Calculated properties

Sn₃VO₈ [Immm, No. 71]
functional: GGA-PBEsol
remark: doubtful
average electron effective mass: 3.82 mₑ